First-principles data

HgAg2GeS2Te2 (space group C2, No. 5) | MACE-MPA-0 (machine-learned potential) | cell volume per atom: 28.3 Å³ per atom
AlCu5Co (1 0 0) (space group I4mm, No. 107), 6.5 Å thick | HSE | net magnetic moment μ: 0.29 μB/atom
AlSb | GGA-PBEsol | incompressibility: 54 GPa [observed: bulk modulus = 56 GPa]
MoGeSi (space group P4/nmm, No. 129) | r²SCAN+SOC | DOS near EF (about ±0.2 eV): 0.120 states/eV per atom
Tl2MnSnBr6 (space group R-3) | r²SCAN | cell volume per atom: 33.2 Å³ per atom
Zn9Ca2Sr (space group C2/m, No. 12), Hg_{Zn} (site 3 of 3), on 1 of 27 sublattice sites | BLYP | DOS near EF (about ±0.4 eV): 0.428 states/eV per atom
GeSb2Te4 (space group R3m, No. 160), substitutional vanadium impurity at the Sb site (site 2 of 2), on 1 of 8 sublattice sites | PBEsol+DMFT | largest long-lived d-shell local moment in the paramagnetic state: 3.169 μ_B | largest instantaneous d-shell magnetic moment: 3.361 μ_B
LaSbO4 (space group C2/c, No. 15) | GGA-PBEsol | lowest photon energy hν with α ≥ 10 μm⁻¹: 3.675 eV | reflectance R at λ = 589 nm: 14.84 % | n(589 nm): 2.253 | k at 589 nm: 0.000 | n(193 nm): 2.564 | k at 193 nm: 0.757
RuTiSi (space group Pnma, No. 62), As_{Si}, on 1 of 8 sublattice sites | SevenNet-0 (machine-learned potential) | substitution energy E_sub: 0.33 eV
V6Te3Se (space group Amm2) | vdW-DF3-opt2 (remark: doubtful: it includes the strain energy of another functional's geometry) | enthalpy of mixing ΔH_mix from the I4/mmm end members V3Te2 and V3Se2: 3.321 meV per atom
SrCrF4 (space group I4/mcm), neutral Cr-on-Sr antisite, 24-atom cell | TASK | total spin magnetic moment of the cell: 20 μ_B | highest spin magnetic moment among all atomic sites: 3.897 μ_B
ordered In0.5Ga0.5P0.375As0.625 (space group P3m1, No. 156), Al_{Ga} (site 3 of 4), on 1 of 12 sublattice sites | SCAN+rVV10 | calculated energy separation between the highest filled and lowest empty states: 0.119 eV
Ga2Au2ScY (space group P-3m1, No. 164) | SevenNet-0 (machine-learned potential) | incompressibility: 85 GPa
HgCdAgBSe4 (space group I-4, No. 82) | PET-MAD-S 1.6 (machine-learned potential) | E_f: -0.31 eV/atom
Zn2CdSTeSe (space group Cm, No. 8) | GLLB-SC | orientationally averaged effective hole mass (harmonic average): 0.270 mₑ
Sc3Cu3SeS5 (space group P31m) | MACE-MPA-0 (machine-learned potential) | E_f: -1.25 eV/atom